1. UNiO4 (space group Imma), neutral U vacancy, 24-atom cell: PBEsol (remark: doubtful: the cell, or its vacuum, may be too small for this result) average outward breathing displacement of the defect's nearest neighbours 0.288 Å, maximum host-atom displacement 0.526 Å